Computed values

Task: estimate the DFT-r2SCAN result for anti-ThCr2Si2-type Er2BiO2 (space group I4/mmm).
Answer: lowest plasma energy E_p over electric-field directions 0.28 eV, ω_p,mid/ω_p,max (principal values) 1, solar absorptance of a flat surface 45 %, visible light transmission (VLT) at 10 nm film thickness 95 %, LSPR quality factor −ε′/ε″ (λ = 633 nm) 0.15 and optical reflectivity at a wavelength of 633 nm 66 %

Q: What does DFT-r2SCAN give for Ba2YCu2CoO7 (space group Pmmm)?
A: The lowest plasma energy E_p over electric-field directions is 0.20 eV, the ω_p,mid/ω_p,max (principal values) is 0.75, the solar absorptance of a flat surface is 64 %, the visible light transmission (VLT) at 10 nm film thickness is 78 %, the LSPR quality factor −ε′/ε″ (λ = 633 nm) is 0.00 and the optical reflectivity at a wavelength of 633 nm is 26 %.